Relaxed structures from a DFT study of V on Si's site at the C core of the 30° Shockley partial in SiC (F-43m)

They can include metastable forms and reference structures, such as a clean host or a free molecule. Learned potentials proposed many of the starting structures, and made any amorphous part.

The defect in the dipole's cell (C288Si287V, charge -1, net moment 2 μB), relaxed in r2SCAN:
576
Lattice="16.4965 -15.1155 0.7512 15.6266 15.1155 -0.6638 0 0 12.3218" pbc="T T T"
C 9.608 7.23 -0.271
Si 20.341 5.347 -0.168
C 20.322 7.223 -0.174
Si 11.404 7.853 -0.187
Si 22.091 7.86 -0.23
C 11.423 9.748 -0.167
C 16.854 2.197 -0.055
Si 13.272 2.827 -0.091
Si 18.617 2.831 -0.08
C 13.225 4.712 -0.142
C 18.573 4.713 -0.124
Si 15.004 5.338 -0.121
C 14.987 7.223 -0.132
Si 16.767 7.849 -0.128
C 16.769 9.731 -0.104
Si 13.22 10.371 -0.106
Si 18.547 10.358 -0.124
C 18.563 12.231 -0.074
Si 11.673 0.304 0.029
C 13.267 12.261 -0.035
Si 15.068 12.898 -0.016
C 9.992 -0.354 0.087
Si 9.981 -2.246 0.211
Si 20.631 -2.188 0.179
C 22.519 -5.332 0.32
C 8.278 -3.017 0.327
C 24.32 -2.76 0.334
C 6.462 -5.396 0.449
Si 8.254 -4.824 0.351
Si 24.314 -4.681 0.389
Si 4.705 -2.243 0.523
C 4.727 -0.405 0.576
Si 26.149 -2.174 0.654
C 31.679 -0.323 0.848
Si 3.084 0.296 0.752
Si 29.929 0.317 0.899
C 3.248 2.199 0.931
C 26.302 -0.286 0.956
Si 5.075 2.8 1.018
C 7.42 -0.544 1.098
Si 26.524 2.894 1.137
C 5.101 4.714 1.067
C 26.546 4.765 1.168
Si 6.907 5.317 1.198
Si 8.709 7.874 1.244
C 8.785 2.154 1.325
C 24.751 2.347 1.257
C 10.529 4.706 1.331
Si 22.995 5.388 1.285
C 22.984 7.254 1.292
Si 10.562 2.811 1.385
Si 21.272 2.846 1.401
C 15.904 4.711 1.427
C 21.236 4.728 1.364
Si 12.314 5.335 1.382
Si 17.678 5.34 1.416
C 12.306 7.227 1.366
C 17.659 7.223 1.407
Si 14.093 7.852 1.406
Si 19.434 7.853 1.378
C 14.106 9.742 1.433
C 19.431 9.73 1.398
Si 15.893 10.37 1.448
C 23.087 -0.309 1.491
Si 8.985 0.266 1.537
C 14.181 2.196 1.473
C 19.516 2.205 1.465
Si 15.951 2.826 1.473
C 15.932 12.258 1.511
Si 17.725 12.893 1.497
C 12.525 -0.322 1.613
C 17.845 -0.317 1.583
Si 14.278 0.311 1.58
Si 19.599 0.32 1.551
Si 24.727 0.528 1.592
C 14.401 -12.902 1.695
Si 16.189 -12.274 1.678
C 16.232 -10.382 1.735
Si 18.022 -9.758 1.75
C 14.446 -5.347 1.749
Si 16.219 -4.719 1.738
C 16.172 -2.833 1.686
Si 12.604 -2.207 1.698
Si 17.941 -2.202 1.683
Si 12.691 -9.737 1.779
C 12.691 -7.856 1.794
C 18.032 -7.865 1.768
Si 14.465 -7.231 1.765
Si 19.821 -7.239 1.805
C 19.811 -5.346 1.783
Si 10.884 -4.73 1.807
Si 21.597 -4.712 1.831
C 10.851 -2.849 1.767
C 21.556 -2.822 1.764
Si 7.359 -2.285 1.798
Si 23.333 -2.158 1.786
C 23.417 -7.883 1.922
Si 9.136 -7.247 1.892
C 9.125 -5.382 1.899
C 25.22 -5.328 1.965
Si 5.576 -4.751 2.006
C 5.585 -2.878 2.033
Si 27.026 -4.726 2.113
C 27.065 -2.832 2.189
V 5.863 0.277 2.179
Si 28.884 -2.216 2.264
C 2.19 -0.329 2.283
Si 0.449 0.312 2.329
C 29.028 -0.322 2.418
Si 27.297 0.324 2.505
C 27.378 2.225 2.646
C 6.009 2.27 2.578
Si 25.662 5.385 2.73
Si 7.817 2.764 2.8
Si 23.891 2.948 2.825
C 7.831 4.689 2.775
C 23.877 4.799 2.814
Si 9.612 5.331 2.844
C 9.614 7.239 2.811
Si 22.095 7.871 2.848
C 22.164 2.224 2.941
C 13.221 4.708 2.94
Si 20.343 5.351 2.912
C 14.988 7.223 2.949
C 20.325 7.23 2.906
Si 11.406 7.859 2.893
C 11.422 9.755 2.915
Si 22.223 0.333 3.041
C 11.482 2.187 2.968
C 16.857 2.198 3.024
Si 13.263 2.819 2.991
Si 18.619 2.832 3
C 18.575 4.715 2.955
Si 15.002 5.336 2.96
Si 16.769 7.853 2.952
C 16.776 9.739 2.977
Si 13.218 10.374 2.976
Si 18.558 10.37 2.956
C 13.259 12.265 3.048
C 18.593 12.254 3.01
C 15.191 -0.32 3.125
C 20.486 -0.309 3.119
Si 11.572 0.304 3.122
Si 16.944 0.312 3.108
Si 15.059 12.899 3.066
C 17.06 -12.905 3.207
Si 18.863 -12.282 3.225
C 13.51 -2.839 3.238
C 18.854 -2.831 3.249
Si 15.269 -2.205 3.212
C 9.777 -0.338 3.198
Si 13.53 -12.266 3.254
C 13.568 -10.376 3.304
C 18.908 -10.384 3.291
Si 20.707 -9.764 3.349
Si 15.349 -9.75 3.283
C 15.355 -7.861 3.302
Si 11.802 -7.234 3.345
Si 17.137 -7.235 3.304
C 11.785 -5.356 3.333
C 17.121 -5.347 3.287
Si 13.551 -4.722 3.289
Si 18.902 -4.719 3.305
Si 9.935 -2.213 3.297
Si 20.628 -2.194 3.265
C 10.033 -7.867 3.405
C 20.722 -7.862 3.36
Si 22.517 -7.238 3.435
C 22.522 -5.327 3.4
Si 8.215 -4.727 3.439
C 8.175 -2.812 3.428
C 24.33 -2.748 3.411
C 6.456 -5.373 3.528
Si 24.318 -4.676 3.468
Si 4.755 -2.218 3.634
Si 26.179 -2.185 3.732
C 4.856 -0.362 3.837
Si 3.13 0.304 3.835
C 31.652 -0.321 3.934
C 26.418 -0.317 4.048
Si 29.907 0.318 3.989
Si 24.773 0.527 3.957
C 3.254 2.208 4.009
Si 5.074 2.836 4.078
Si 26.538 2.901 4.221
C 5.099 4.734 4.158
C 26.552 4.769 4.248
C 24.781 2.341 4.342
Si 6.907 5.326 4.273
Si 8.709 7.877 4.323
C 8.756 2.137 4.427
C 10.521 4.698 4.414
C 21.235 4.729 4.444
Si 22.993 5.392 4.371
C 12.304 7.224 4.446
C 22.983 7.256 4.371
C 14.183 2.195 4.55
C 19.512 2.205 4.545
Si 10.55 2.798 4.475
Si 21.268 2.847 4.484
C 15.905 4.71 4.507
Si 12.311 5.331 4.464
Si 17.678 5.34 4.496
C 17.658 7.222 4.488
Si 14.093 7.851 4.486
Si 19.433 7.851 4.459
C 14.106 9.741 4.512
C 19.429 9.727 4.482
Si 15.894 10.37 4.527
C 23.196 -0.273 4.596
Si 14.279 0.309 4.639
Si 19.588 0.321 4.64
Si 15.952 2.825 4.552
C 15.931 12.259 4.587
Si 17.719 12.902 4.571
C 12.528 -0.327 4.657
C 17.837 -0.318 4.667
C 14.393 -12.901 4.777
Si 16.182 -12.272 4.758
C 16.229 -10.38 4.815
Si 18.019 -9.753 4.83
C 18.033 -7.86 4.849
Si 14.467 -7.231 4.846
C 14.446 -5.347 4.831
Si 16.219 -4.719 4.819
C 10.853 -2.856 4.821
C 16.171 -2.834 4.768
C 21.573 -2.808 4.844
Si 12.605 -2.211 4.764
Si 17.939 -2.203 4.765
Si 8.914 0.266 4.807
Si 12.695 -9.734 4.86
C 12.693 -7.855 4.876
Si 19.822 -7.234 4.886
C 9.125 -5.382 4.942
C 19.815 -5.339 4.864
Si 10.887 -4.735 4.873
Si 21.604 -4.703 4.911
Si 23.363 -2.14 4.873
C 23.417 -7.877 5.003
Si 9.136 -7.248 4.951
C 25.219 -5.326 5.047
Si 5.574 -4.765 5.096
C 5.576 -2.905 5.147
Si 7.33 -2.289 5.084
Si 27.024 -4.725 5.199
C 27.06 -2.833 5.283
C 2.172 -0.319 5.346
Si 28.877 -2.209 5.353
Si 0.437 0.317 5.397
Si 5.693 0.29 5.39
C 29.003 -0.315 5.521
Si 27.25 0.336 5.605
C 5.951 2.183 5.632
C 7.328 -0.485 5.679
C 27.377 2.229 5.732
Si 25.658 5.387 5.808
Si 7.792 2.759 5.88
Si 23.896 2.906 5.893
C 7.808 4.676 5.855
C 23.881 4.777 5.888
Si 9.604 5.322 5.925
C 9.608 7.232 5.891
Si 22.093 7.859 5.929
C 11.502 2.187 6.046
C 22.161 2.225 6.016
C 13.225 4.711 6.02
C 18.573 4.713 6.037
Si 15.004 5.338 6.04
Si 20.341 5.347 5.993
C 14.988 7.224 6.029
C 20.323 7.224 5.987
Si 11.404 7.854 5.973
Si 16.768 7.852 6.033
C 11.423 9.749 5.994
Si 18.55 10.365 6.037
Si 22.257 0.344 6.104
C 16.854 2.197 6.106
Si 13.272 2.825 6.07
Si 18.617 2.831 6.081
C 16.772 9.737 6.058
Si 13.219 10.371 6.055
C 18.568 12.248 6.09
C 13.265 12.262 6.126
Si 15.065 12.899 6.146
C 15.175 -0.319 6.206
C 20.502 -0.303 6.182
Si 11.663 0.3 6.192
Si 16.935 0.311 6.189
C 17.056 -12.901 6.285
Si 13.528 -12.266 6.339
Si 18.858 -12.274 6.3
C 13.501 -2.836 6.318
C 18.857 -2.829 6.327
Si 15.264 -2.205 6.293
Si 20.632 -2.187 6.34
C 9.97 -0.362 6.259
C 13.568 -10.376 6.385
C 18.905 -10.379 6.37
Si 20.702 -9.757 6.432
Si 15.348 -9.75 6.365
C 15.356 -7.861 6.383
C 20.72 -7.859 6.445
Si 11.799 -7.232 6.425
Si 17.138 -7.235 6.385
C 11.778 -5.352 6.413
C 17.122 -5.346 6.368
Si 13.547 -4.72 6.369
Si 18.903 -4.717 6.386
Si 9.985 -2.251 6.375
C 10.025 -7.856 6.483
Si 22.516 -7.238 6.516
C 22.519 -5.329 6.482
Si 8.253 -4.815 6.514
C 8.272 -2.995 6.501
C 24.321 -2.759 6.496
C 6.465 -5.396 6.608
Si 24.315 -4.68 6.55
Si 4.707 -2.23 6.707
Si 26.149 -2.173 6.815
C 4.729 -0.336 6.853
Si 3.042 0.317 6.919
C 31.67 -0.321 7.016
C 26.302 -0.285 7.117
Si 29.923 0.318 7.064
C 3.233 2.212 7.089
Si 5.058 2.82 7.156
C 5.097 4.717 7.234
Si 26.524 2.893 7.297
C 26.546 4.764 7.327
C 7.367 -0.505 7.422
C 24.751 2.347 7.417
Si 6.903 5.319 7.358
Si 22.996 5.386 7.445
Si 8.708 7.873 7.404
C 8.786 2.145 7.482
Si 10.564 2.808 7.546
C 10.526 4.702 7.492
C 21.236 4.726 7.524
Si 12.313 5.334 7.543
C 12.304 7.225 7.527
C 22.985 7.25 7.45
Si 19.434 7.851 7.538
C 14.183 2.195 7.633
C 19.516 2.205 7.626
Si 15.952 2.825 7.634
Si 21.272 2.845 7.561
C 15.904 4.711 7.588
Si 17.678 5.34 7.577
C 17.658 7.222 7.568
Si 14.093 7.852 7.567
C 14.105 9.742 7.594
C 19.431 9.729 7.558
Si 15.893 10.37 7.609
C 17.845 -0.317 7.742
C 23.087 -0.309 7.652
Si 9.001 0.266 7.72
Si 14.28 0.309 7.738
Si 19.6 0.32 7.711
C 15.931 12.259 7.672
Si 17.721 12.896 7.66
Si 16.184 -12.272 7.84
C 16.173 -2.834 7.846
Si 17.941 -2.202 7.844
C 12.528 -0.326 7.769
Si 24.727 0.528 7.753
C 14.398 -12.901 7.858
C 16.23 -10.38 7.898
Si 18.018 -9.755 7.913
Si 12.691 -9.737 7.94
C 18.031 -7.862 7.932
Si 14.465 -7.231 7.925
C 14.446 -5.347 7.909
C 19.81 -5.343 7.946
Si 16.219 -4.719 7.898
C 10.858 -2.856 7.925
C 21.556 -2.821 7.926
Si 12.609 -2.21 7.857
Si 23.333 -2.158 7.947
C 12.691 -7.857 7.954
Si 9.138 -7.252 8.048
Si 19.819 -7.236 7.97
Si 10.888 -4.737 7.966
Si 21.597 -4.711 7.993
Si 7.36 -2.31 7.986
C 23.415 -7.883 8.085
C 9.129 -5.388 8.054
C 25.219 -5.329 8.127
Si 5.578 -4.766 8.164
C 5.591 -2.899 8.191
Si 27.025 -4.726 8.274
Si 5.795 0.269 8.288
C 27.064 -2.833 8.35
Si 28.882 -2.216 8.426
C 2.181 -0.326 8.45
Si 0.439 0.314 8.497
C 29.024 -0.322 8.581
Si 27.294 0.324 8.667
C 5.991 2.152 8.684
C 27.376 2.225 8.808
Si 7.818 2.741 8.949
C 7.814 4.664 8.933
Si 25.662 5.383 8.89
Si 23.891 2.947 8.986
C 23.877 4.798 8.974
Si 9.606 5.319 9.005
C 9.608 7.229 8.971
Si 22.097 7.862 9.007
C 11.486 2.183 9.127
C 22.163 2.224 9.102
C 13.221 4.707 9.1
C 18.575 4.714 9.116
Si 15.002 5.336 9.12
Si 20.343 5.348 9.072
C 14.988 7.223 9.109
C 20.325 7.226 9.066
Si 11.403 7.854 9.054
Si 16.77 7.852 9.113
C 16.777 9.739 9.137
C 11.42 9.751 9.075
Si 13.216 10.372 9.137
Si 18.56 10.367 9.117
Si 22.223 0.332 9.202
C 16.857 2.198 9.185
Si 13.266 2.819 9.152
Si 18.619 2.831 9.16
C 13.257 12.263 9.209
C 18.6 12.255 9.168
Si 15.057 12.898 9.228
C 15.194 -0.32 9.284
C 20.485 -0.309 9.28
Si 11.59 0.3 9.283
Si 16.945 0.312 9.268
C 17.057 -12.904 9.37
Si 13.528 -12.265 9.417
Si 18.858 -12.279 9.388
Si 15.347 -9.749 9.446
C 17.12 -5.346 9.45
Si 13.552 -4.723 9.449
C 13.512 -2.84 9.398
C 18.853 -2.831 9.41
Si 15.271 -2.205 9.373
Si 20.628 -2.193 9.426
C 9.807 -0.348 9.351
C 13.566 -10.375 9.466
C 18.905 -10.385 9.455
Si 20.703 -9.768 9.514
C 15.354 -7.86 9.464
C 20.721 -7.866 9.524
Si 11.803 -7.236 9.506
Si 17.136 -7.235 9.467
C 11.787 -5.359 9.493
Si 18.9 -4.718 9.468
Si 9.947 -2.225 9.457
C 10.034 -7.871 9.563
Si 22.516 -7.24 9.597
C 22.521 -5.329 9.562
Si 8.223 -4.748 9.597
Si 24.317 -4.678 9.629
C 8.191 -2.843 9.582
C 24.329 -2.749 9.572
C 6.46 -5.386 9.685
Si 4.771 -2.245 9.78
Si 26.178 -2.186 9.893
C 4.947 -0.354 9.868
Si 3.151 0.294 9.981
C 31.648 -0.323 10.097
Si 24.772 0.527 10.118
C 26.417 -0.318 10.21
Si 29.904 0.317 10.152
C 3.263 2.193 10.162
Si 5.081 2.794 10.235
C 5.107 4.701 10.306
Si 26.537 2.901 10.384
C 26.551 4.769 10.41
Si 6.907 5.313 10.436
C 24.78 2.341 10.503
Si 22.993 5.39 10.533
C 22.983 7.253 10.533
Si 8.707 7.872 10.484
C 8.757 2.125 10.578
Si 10.552 2.795 10.633
Si 21.267 2.847 10.645
C 10.519 4.694 10.574
C 21.234 4.728 10.605
Si 12.31 5.329 10.624
C 12.302 7.222 10.607
C 17.657 7.22 10.648
Si 14.092 7.85 10.647
Si 19.432 7.847 10.619
C 19.428 9.721 10.641
C 14.185 2.196 10.711
C 19.512 2.205 10.706
Si 15.953 2.826 10.713
C 15.905 4.71 10.668
Si 17.678 5.339 10.657
C 14.105 9.739 10.672
Si 15.893 10.368 10.688
C 15.932 12.257 10.745
Si 17.723 12.895 10.732
C 12.541 -0.327 10.817
C 17.837 -0.317 10.828
C 23.195 -0.273 10.757
Si 14.286 0.31 10.8
Si 19.588 0.321 10.801
C 14.393 -12.902 10.939
Si 16.182 -12.272 10.922
C 16.171 -2.833 10.93
Si 12.609 -2.211 10.926
Si 17.938 -2.202 10.927
Si 8.945 0.25 10.948
C 16.228 -10.38 10.978
Si 18.018 -9.756 10.994
Si 12.694 -9.734 11.022
C 12.692 -7.854 11.038
C 18.032 -7.862 11.011
Si 14.465 -7.23 11.008
Si 19.821 -7.236 11.049
C 14.445 -5.346 10.994
C 19.814 -5.341 11.025
Si 10.888 -4.738 11.035
Si 16.218 -4.719 10.981
C 10.858 -2.859 10.983
C 21.572 -2.808 11.005
Si 23.362 -2.141 11.035
Si 9.138 -7.255 11.111
C 9.13 -5.395 11.101
Si 21.603 -4.705 11.073
C 23.416 -7.887 11.163
C 25.218 -5.33 11.207
Si 7.348 -2.323 11.22
Si 5.577 -4.777 11.252
C 5.585 -2.925 11.292
Si 27.023 -4.727 11.36
C 27.059 -2.834 11.444
Si 28.877 -2.21 11.514
C 2.19 -0.326 11.488
Si 5.739 0.252 11.532
Si 0.45 0.313 11.55
C 7.382 -0.525 11.75
C 29.002 -0.316 11.683
Si 27.249 0.336 11.767
C 5.968 2.157 11.792
C 27.377 2.23 11.894
Si 7.801 2.75 12.042
C 7.81 4.67 12.014
Si 25.657 5.387 11.971
Si 23.896 2.906 12.055
C 23.881 4.777 12.05
Si 9.604 5.32 12.087
C 11.504 2.191 12.206
C 22.16 2.225 12.177
C 20.502 -0.304 12.343
Si 22.257 0.344 12.265
C 17.064 -12.905 12.444
C 15.176 -0.319 12.369
Si 16.935 0.312 12.352
Si 13.528 -12.267 12.5
Si 18.87 -12.287 12.465
C 13.567 -10.376 12.547
C 18.909 -10.39 12.529
Si 15.348 -9.75 12.527
C 15.356 -7.861 12.544
Si 17.137 -7.235 12.547
C 17.122 -5.346 12.529
Si 13.545 -4.719 12.531
Si 18.902 -4.718 12.547
C 13.5 -2.835 12.481
C 18.856 -2.829 12.488
Si 15.263 -2.204 12.455
Si 20.708 -9.773 12.59
C 10.024 -7.856 12.647
C 20.722 -7.869 12.6
Si 11.797 -7.23 12.588
C 11.776 -5.35 12.577
Si 22.516 -7.243 12.676
